DFT results

PBEsol gives ordered Ba0.5Sr0.5Bi2O6 (space group C2/m, no. 12) an atomic volume of 16.7 Å3/atom. HSE06 gives V2CrIr9 (space group P4/mmm, no. 123) an atomic volume of 13.7 Å3/atom. r²SCAN+D3(BJ) predicts that TiP2O6F2 (space group P-3) has an atomic volume of 12.7 Å3/atom. MACE-MPA-0 (machine-learned potential) gives ordered Hf0.5Ti0.5MoO4 (space group P2/m, no. 10) an atomic volume of 12.1 Å3/atom. rigid-ion Morse (force field) predicts that ZrTi2GeO8 (space group Cm) (at 5 GPa) has an atomic volume of 11.6 Å3/atom. r²SCAN gives Sr2CuPd3P4 (space group P-4m2, no. 115) an atomic volume of 17.9 Å3/atom. PBEsol predicts that Mg8Pt4Pd2ZnAu (space group P2/m, no. 10) has an atomic volume of 15.8 Å3/atom. PET-OMat-S (machine-learned potential) gives ordered AuTe0.25Se0.25S1.5 (space group P1, no. 1) (remark: doubtful: it relaxed to a cell whose proportions differ from the given one's by over 8%) an atomic volume of 27.5 Å3/atom. r²SCAN gives PbHg3SSe3 (space group P3m1) an atomic volume of 30.9 Å3/atom. r²SCAN+rVV10 predicts that Mg3Sc2O6 (space group R3m, no. 160) has an atomic volume of 12.1 Å3/atom. PET-OMat-S (machine-learned potential) predicts that TiV3W8 (space group P-4m2) has an atomic volume of 17.0 Å3/atom. PET-OMat-S (machine-learned potential) gives MgCo2BiO6 (space group R3, no. 146) an atomic volume of 10.5 Å3/atom.